| formula | space group | system | method | remark | result |
|---|---|---|---|---|---|
| Al7BN8 | Cm | point defect P_i, ordered alloy | DD-RSH-CAM | a lower state may be missing; a further charge may be stable; this method missed its lab check | max. stable charge state q 3 e; q_min (lowest stable charge state) -3 e |
| baddeleyite-type HfO2 | - | point defect Rh_i, charge +1, atom: O with 1 Rh at 2.04 Å and 3 Hf at 2.10 to 2.21 Å, 2.0 Å from the defect | PBEsol ΔSCF on r2SCAN geometries | such values missed their lab check | O 1s BE shift referenced to the same crystallographic site in the pristine host 0.82 eV; O 1s XPS chemical shift vs. the mean of all oxygen sites in the defect-free crystal 0.59 eV |
| SiH2(NHtBu)2 adsorbed on bare W(110) | - | associative (non-dissociative) adsorption at 0.67 nm⁻² | r2SCAN+rVV10 | - | shortest interfacial Si-W bond, adsorbate Si to substrate W 2.49 Å; shortest interfacial N-W bond, adsorbate N to substrate W 2.50 Å; shortest interfacial H-W bond, adsorbate H to substrate W 1.81 Å; maximum change in Si–H bond length upon adsorption 0.205 Å; maximum change in Si–N bond length upon adsorption 0.089 Å; maximum change in C–N bond length upon adsorption 0.035 Å |
| amorphous In-Ga-Zn oxide (In:Ga:Zn = 4:1:1) | - | O atom (neighbours Ga at 1.82 Å (which has 4 O), Zn at 1.85 Å (4 O), In at 2.22 Å (4 O); 3.37 Å from the defect) at an O vacancy (charge 0; the missing O was bonded to 3 In and 1 Ga; nearest metals Ga at 1.5 Å, In at 1.8 Å, In at 2.3 Å, In at 2.8 Å and In at 3.8 Å) | r²SCAN | not checked against measurements; a learned potential made the glass; with the core hole its sign may differ | initial-state O 1s core-level shift (CLS) from the mean O binding energy in the defect-free film 0.05 eV; initial-state oxygen 1s core-electron binding energy minus that of the same atom without the defect -0.25 eV |